Simulation summary

crystal & symmetry & theory & remark & energy of mixing from ZrSiO4 and ZrPbO4 in the I41/amd structure [meV/atom] \\
\hline
Zr2PbSiO8 & I-4m2 & SevenNet-l3i5 (machine-learned potential) & doubtful: the cell and its end members may not have kept one structure & 64.89 \\